Simulation summary

Within r2SCAN molecular dynamics, the recoil ejection of HfS from the surface of reconstructed bare monoclinic HfO2(001) with O then replaced by S at 11.4 per nm² (one trajectory at a recoil energy of 19.54 eV, collective outward-normal kick to HfS including bridging ligands, 2 Hf-O, 4 Hf-S and 2 S-Hf surface bonds, Hf 1.36 Å below the highest atom, 1.06 nm² cell, 0 K) is found to have a HfS restoring force (t = 301.03 fs) of 0.16 eV/Å and a HfS restoring force (t = 349.03 fs) of 0.17 eV/Å.
Within HSE, Au on Si's site next to B on Si's site in diamond cubic Si in Fd-3m (in its lowest form at each charge) (remark: the spin is unsure; a charge isn't stable at this strain) is found to have a defect level (+1/0) above E_v with -2% biaxial strain in the (001) plane, in the energetically preferred orientation of -0.095 eV and a defect level (+1/0) above E_v with +2% biaxial strain in the (001) plane, in the energetically preferred orientation of -0.006 eV.